Calculations on a Cu substitutional on Zn in wurtzite ZnO (P6₃mc) (charge 0, spin 1/2, about Cs symmetry, nucleus: Zn with 4 O at 1.97 Å, 3.23 Å from the atom with the most spin) with PBEsol on HSE06 geometries (remark: not a gapped ground state in this method; its structure isn't quite that of the measured centre) yield a quadrupole coupling constant of ⁶⁷Zn of 1.88 MHz and an integrated spin magnetization in the atom's Voronoi volume of 0.005 electrons.